Crystal, Space group, Method, Reflectance (450 nm) [%], Reflectance (550 nm) [%], Reflectance (633 nm) [%], Reflectance (650 nm) [%]
Ca-V-Ir compound CaV2Ir2, No. 139, r²SCAN, 40, 48, 48, 47
AlHf3N2, P63/mmc, r²SCAN, 54, 64, 63, 61